Simulation summary

optB88-vdW predicts that a (10-10)-oriented surface of GaRuMg2 (P63/mmc) (thickness t = 3.7 Å) has an electron work function of 3.48 eV.

HSE06 gives a (001)-oriented surface of Ru2Ta (I41/amd) (thickness t = 12.0 Å) (remark: doubtful) an electron work function of 5.02 eV.

r2SCAN+rVV10 predicts that a sheet of CoSe (R-3m) (2 layers) has an electron work function of 4.51 eV.

PBEsol gives a (001)-oriented surface of GaNiYb (Pnma) (thickness t = 3.7 Å) an electron work function of 2.75 eV.

PBEsol predicts that a (001) thin film of molybdenum (roughly 8 Å in thickness, outermost Mo sites occupied by W) has an electron work function of 4.37 eV.

PBEsol gives a (11-20)-oriented surface of Ni2CoWSi5 (P3m1) (thickness t = 3.7 Å) an electron work function of 4.79 eV.

HSE06 predicts that a (100)-oriented surface of dititanium carbide (Pnma) (thickness t = 14.9 Å) has an electron work function of 2.48 eV.

LDA predicts that a (001) thin film of CuPt2 (roughly 11 Å in thickness, outermost Pt sites occupied by Al) has an electron work function of 4.73 eV.

PBEsol gives a (110)-oriented surface of AuPtScMg (F-43m) (thickness t = 11.5 Å) an electron work function of 3.95 eV.

HSE06 predicts that a (10-10)-oriented surface of PbPdYb (P-62m) (thickness t = 6.8 Å) has an electron work function of 3.24 eV.

r2SCAN+rVV10 predicts that a (001)-oriented surface of Ni4Co4Fe (I4/mmm) (thickness t = 3.5 Å) has an electron work function of 4.69 eV.

PBEsol gives a (001)-oriented surface of Al3Fe2 (I4/mmm) (thickness t = 21.4 Å) an electron work function of 3.27 eV.

In the lab, W (bcc, Im-3m) shows a work function of 4.5 eV (single crystal, (311) face, probe-hole field emission microscopy). r2SCAN predicts that the (311) surface of W (Pm-3n) (4.4 Å film) has an electron work function of 4.27 eV.

r2SCAN predicts that a (001)-oriented surface of Ni4Co (I4/m) (thickness t = 5.2 Å) has an electron work function of 4.85 eV.

r2SCAN predicts that a (110)-oriented surface of nickel digermanide (Fm-3m) (thickness t = 10.0 Å) has an electron work function of 4.73 eV.

PBEsol gives a (010)-oriented surface of Au6Pd2Cr (C2/m) (thickness t = 4.0 Å) (remark: not the ground state) an electron work function of 5.29 eV.

r2SCAN+SOC gives a (100)-oriented surface of AuPtRhTi (I-4m2) (thickness t = 11.9 Å) an electron work function of 4.59 eV.

MGGAC gives a (101)-oriented surface of CuAuPd4 (P4/mmm) (thickness t = 10.7 Å) an electron work function of 4.82 eV.

rVV10 predicts that a 2D form of PtTaSe3Te (Cm) (1L) (remark: doubtful) has an electron work function of 4.52 eV.

r2SCAN+SOC gives the (100) surface of BaPtPdIn2 (P4/nmm) (4.7 Å film) an electron work function of 2.87 eV.

PBEsol gives a (100)-oriented surface of TaZrSi (P4/nmm) (thickness t = 7.6 Å) an electron work function of 4.06 eV.

HISS gives the (110) surface of Y2NiZn (P4/mmm) (12.1 Å film) an electron work function of 3.34 eV.

HISS gives a (101)-oriented surface of Zn4Pd5Sc (P4/mmm) (thickness t = 9.3 Å) an electron work function of 4.10 eV.

HSE06 gives the Te_S defect (next to 3 Nb) in a sheet of Nb2NiS4Se2 (1/12 substitution) (remark: doubtful) an electron work function of 5.38 eV.

PBEsol predicts that a (100)-oriented surface of tetragonal ReCaBa2O6 (thickness t = 11.8 Å) has an electron work function of 2.75 eV.

HSE06 predicts that the (110) surface of Fe3Al2B2 (Cmmm) (8.5 Å film) (remark: doubtful) has an electron work function of 4.72 eV.

r2SCAN predicts that the (110) surface of La2Rh2Ga (Cmce) (5.1 Å film) has an electron work function of 3.13 eV.

PBEsol gives a (110) thin film of CuIrTi4 (roughly 8 Å in thickness, outermost Cu sites occupied by Au) an electron work function of 4.24 eV.

PBEsol predicts that a (001)-oriented surface of Au4La (I4/mmm) (thickness t = 9.7 Å) has an electron work function of 3.90 eV.

HSE06 gives a (100)-oriented surface of Mn2ZrB2 (I4/mmm) (thickness t = 11.8 Å) an electron work function of 4.02 eV.

r2SCAN+SOC predicts that the Br_Se defect in a sheet of PtSSe (1/12 substitution) (remark: doubtful) has an electron work function of 5.09 eV.

As measured, ScB2 (P6/mmm) has a work function of 2.8 eV (Richardson value, stabilized emission, thermionic emission). PBEsol gives a (10-11)-oriented surface of AlB2-type scandium diboride (thickness t = 4.3 Å) an electron work function of 3.66 eV.